DFT results

Crystal	System	Functional	Remark	Result
pristine cobalt (0001) substrate	C atom (bonded to H, 2 C and Ru; C-C 1.50 to 1.54 Å, C-Ru 2.15 Å; one of 2 alike) of intact adsorbed (benzene)(1,3-cyclohexadiene)ruthenium, at a coverage of 1.19/nm²	RPBE ΔSCF on r2SCAN+rVV10 geometries	not checked against measurements; partly dissociated, with a bond stretched by over 18%	core-level C 1s binding-energy shift (relative to C bonded to H, 2 C and Ru in gaseous Ru(C6H6)(chd), C-C 1.43 to 1.52 Å, C-Ru 2.16 Å, after adding the adsorbate-free surface's work function) -0.50 eV
0.5 ML O(3-fold hollow)/Mo(110)-(2×1)	C atom (in C4H10AlO; bonded to 3 H and Al) of reacted AlMe2(OiPr) (split into C4H10AlO (on Mo and O) and CH3 (on Mo)), at a coverage of 0.89/nm²	r2SCAN ΔSCF on r2SCAN+rVV10 geometries	not checked against measurements; other products may be lower; the hole is probably overscreened in this small cell	ΔBE (C 1s, adsorbate-free surface WF added) vs. C bonded to 3 H and Al in the gas-phase DMAI monomer, AlMe2(OiPr) -0.20 eV